First-principles data

When a (013)-oriented surface of PaZrCo (space group Fddd, orthorhombic) (without spin polarization) is calculated with r2SCAN, the surface energy per unit area is 1.66 J/m².
We ran HSE06 on γ-Li<sub>3</sub>PS<sub>4</sub> and found that its calculated min. direct gap is 3.91 eV.
When a (100)-oriented surface of YGaN<sub>2</sub> (space group Pna2<sub>1</sub>, orthorhombic) is calculated with r2SCAN, the ionisation energy is 3.57 eV.
When an isolated Ni solute atom in MoRu<sub>3</sub> (space group P6<sub>3</sub>/mmc, hexagonal) is calculated with r2SCAN, the solution energy of Ni is -0.08 eV, the solution enthalpy ΔH<sub>sol</sub> of Ni at the solid solubility limit is -0.01 eV and the volume change per Ni solute atom is -2.7 Å³.
When ZnInGeAs<sub>3</sub> (space group I-42d, tetragonal) is calculated with r2SCAN+rVV10, the formation energy is -0.24 eV atom⁻¹.
When Sn8Ge7MoF48 (space group Fmmm) is calculated with r2SCAN0, the calculated bandgap energy is 3.77 eV.
We ran r2SCAN+U on Li<sub>4</sub>Ni<sub>3</sub>Sn<sub>3</sub>Sb<sub>2</sub>O<sub>16</sub> (space group Cm, monoclinic) and found that its V/N is 11.0 Å3/atom.
We ran r2SCANh on BaSnO<sub>2</sub> (space group P2<sub>1</sub>/c, monoclinic) and found that its V/N is 19.7 Å3/atom.
When Ac<sub>3</sub>CoO<sub>6</sub> (space group P2<sub>1</sub>/c, monoclinic) is calculated with r2SCAN+U, the V/N is 15.9 Å3/atom.
We ran r2SCAN on an isolated Ga solute atom in MnCoGe<sub>4</sub> (space group I4/m, tetragonal) and found that its solution energy of Ga is -0.43 eV, its solution enthalpy ΔH<sub>sol</sub> of Ga at the solid solubility limit is -0.31 eV, its volume change per Ga solute atom is -0.6 Å³ and its enthalpy of solution at saturation relative to that from the pure element is 0.12 eV.
When Al<sub>2</sub>VO<sub>5</sub> (space group Cmcm, orthorhombic) (bands: r2scan, kelvin: 600) is calculated with r2SCAN+DMFT on the frontier bands at 600 K, paramagnetic, the E<sub>g</sub> from paramagnetic frontier-band DMFT is 3.1 eV and the screened local moment along a single axis in paramagnetic frontier-band DMFT is 1 Bohr magnetons.
When a (103)-oriented surface of HfNi<sub>2</sub>Si<sub>2</sub> (space group I4/mmm, tetragonal) is calculated with RPBE, the DFT (RPBE) adsorption energy for C* is 2.45 eV.
When LaB<sub>2</sub>O<sub>4</sub>Cl (space group P-1, triclinic) is calculated with r2SCAN+rVV10, the elongation of the Wulff shape is 1.25, the particle flatness (Wulff model) is 1.659, the percentage area of the main crystallographic form in the equilibrium habit is 46 %, the Wulff-shape surface energy Σγ_hkl A<sub>hkl</sub>/ΣA_hkl is 0.64 J/m², the ΔE<sub>f</sub> (5 nm particle) is -2.926 eV atom⁻¹ and the Wadell sphericity of the Wulff polyhedron is 0.83.
We ran r2SCAN on a (001)-oriented surface of Ir<sub>8</sub>As<sub>23</sub>P (space group Pm, monoclinic) (remark: may be polar) and found that its surface energy per unit area is 1.25 J/m².
When SrPdCu (space group Pnma) is calculated with r2SCAN, the V/N is 21.2 Å3/atom.
When a (20-1)-oriented surface of ScSe<sub>2</sub> (space group C2/m, monoclinic) is calculated with r2SCAN, the surface energy per unit area is 0.35 J/m².
We ran r2SCAN on a (20-1)-oriented surface of SrZnAl (space group C2/m, monoclinic) and found that its work function φ is 2.45 eV.
When BaLa<sub>3</sub>Te<sub>4</sub> (space group Cmmm, orthorhombic) is calculated with r2SCAN+rVV10, the V/N is 35.6 Å3/atom.
When CaCd2P2 (space group P-3m1) is calculated with r2SCAN+rVV10, the K<sub>0</sub> is 65 GPa.
When HfSi<sub>2</sub>O<sub>6</sub> (space group C2/c, monoclinic) is calculated with HSE06 with spin-orbit coupling, the minimum direct gap minus fundamental gap from HSE06 with spin-orbit coupling is 0.09 eV and the E<sub>g</sub>(HSE06) − E<sub>g</sub>(HSE06+SOC) is 0.01 eV.
We ran HSE06 with spin-orbit coupling where it matters, at 300 K on SrZnAsF (space group P4/nmm, tetragonal) and found that its HSE06 hole DOS mass is 1.10 m₀.
We ran r2SCAN+rVV10 on TaNi<sub>2</sub>Se<sub>2</sub>S (space group P2<sub>1</sub>/m, monoclinic) and found that its formation energy is -0.65 eV atom⁻¹.
We ran r2SCAN on a (201)-oriented surface of Rh<sub>5</sub>Al<sub>2</sub>As (space group Pbam, orthorhombic) and found that its work function φ is 4.79 eV.
We ran HSE06 on Ba3GeO5 (space group I4/mcm) and found that its V/N is 17.3 Å3/atom.